Task: estimate the PBEsol on HSE06 geometries result for Ge on Ga's site next to interstitial N in wurtzite GaN [P63mc] (charge +1, spin 1/2, about C1 symmetry, nucleus: N with 1 N at 1.33 Å and 2 Ga at 1.89 to 1.90 Å, part of the defect and with the most spin).
Answer: isotropic ¹⁴N hfcc 11.5 MHz, axial part b of the ¹⁴N hyperfine interaction (A∥ = a_iso + 2b) 22.8 MHz, ¹⁴N nuclear quadrupole coupling constant -3.98 MHz and site spin magnetisation (Voronoi-cell integration) 0.431 electrons

Task: estimate the PBEsol on HSE06 geometries result for a pair made of substitutional Ti on the Al site and substitutional Li on the Al site in wurtzite AlN [P6_3mc] (charge -2, spin 1/2, about Cs symmetry, nucleus: N with 3 Al at 1.86 to 1.87 Å and 1 Ti at 2.16 Å, 2.16 Å from the atom with the most spin).
Answer: isotropic ¹⁴N hfcc -3.36 MHz, axial part b of the ¹⁴N hyperfine interaction (A∥ = a_iso + 2b) 1.04 MHz, ¹⁴N nuclear quadrupole coupling constant 0.15 MHz and site spin magnetisation (Voronoi-cell integration) 0.033 electrons

Q: What does r²SCAN on HSE06 geometries give for a pair made of a N-on-B antisite and substitutional Al on the B site in h-BN [P6_3/mmc] (at the measured lattice, charge -1, spin 1/2, about C1 symmetry, nucleus: N with 3 N at 1.42 to 1.48 Å, part of the defect, 4.41 Å from the atom with the most spin) (remark: this charge is never the stable one; a lower, rearranged state exists; in a test radical the isotropic part was over 25% off the all-electron value)?
A: The isotropic ¹⁴N hfcc is 1.61 MHz and the axial part b of the ¹⁴N hyperfine interaction (A∥ = a_iso + 2b) is 0.07 MHz.

Q: What does r²SCAN on HSE06 geometries give for a pair made of the N vacancy and substitutional Hf on the Si site in beta-Si3N4 (charge -2, spin 1/2, on the N site with 3 Si at a mean 1.74 Å, about Cs symmetry, nucleus: N with 3 Si at 1.72 to 1.74 Å, 3.6 Å from the atom with the most spin, mean of 2 alike) (remark: in a test radical the isotropic part was over 25% off the all-electron value)?
A: The isotropic ¹⁴N hfcc is 7.65 MHz and the axial part b of the ¹⁴N hyperfine interaction (A∥ = a_iso + 2b) is 1.37 MHz.

Task: estimate the r²SCAN on HSE06 geometries result for a pair made of an interstitial N atom and substitutional Ta on the Hf site in baddeleyite-type HfO2 (charge -3, spin 1/2, about C1 symmetry, nucleus: N with 1 Ta at 2.10 Å, 3 Hf at 2.12 to 2.23 Å and 1 O at 2.38 Å, part of the defect, 2.1 Å from the atom with the most spin) (remark: in a test radical the isotropic part was over 25% off the all-electron value).
Answer: isotropic ¹⁴N hfcc -0.91 MHz and axial part b of the ¹⁴N hyperfine interaction (A∥ = a_iso + 2b) 1.45 MHz

Q: What does DD-PBE0 on HSE06 geometries give for a pair made of substitutional N on the O site and substitutional Hf on the Y site in cubic Y2O3 [Ia-3] (charge +1, spin 1/2, on the Y site with 6 O at a mean 2.28 Å, about C1 symmetry, nucleus: N with 1 Hf at 2.14 Å and 3 Y at 2.40 to 2.50 Å, part of the defect and with the most spin)?
A: The isotropic ¹⁴N hfcc is 16.5 MHz, the axial part b of the ¹⁴N hyperfine interaction (A∥ = a_iso + 2b) is 36.2 MHz, the ¹⁴N nuclear quadrupole coupling constant is 6.15 MHz and the site spin magnetisation (Voronoi-cell integration) is 0.857 electrons.

Task: estimate the r²SCAN on HSE06 geometries result for a pair made of substitutional B on the Si site and substitutional Al on the Si site in Si2N2O [Cmc2_1] (charge 0, spin 1, about C1 symmetry, nucleus: N with 1 B at 1.58 Å, 1 Si at 1.77 Å and 1 Al at 1.93 Å, with the most spin) (remark: in a test radical the isotropic part was over 25% off the all-electron value).
Answer: isotropic ¹⁴N hfcc 24.6 MHz and axial part b of the ¹⁴N hyperfine interaction (A∥ = a_iso + 2b) 18.6 MHz

Q: What does DD-PBE0 on HSE06 geometries give for a pair made of substitutional Zn on the In site and substitutional N on the O site in cubic In2O3 (charge +2, spin 1, on the In site with 6 O at a mean 2.19 Å, about C1 symmetry, nucleus: N with 1 O at 1.26 Å and 1 Zn at 2.21 Å, part of the defect and with the most spin)?
A: The isotropic ¹⁴N hfcc is 18.4 MHz, the axial part b of the ¹⁴N hyperfine interaction (A∥ = a_iso + 2b) is -17.1 MHz, the ¹⁴N nuclear quadrupole coupling constant is 1.89 MHz and the site spin magnetisation (Voronoi-cell integration) is 1.214 electrons.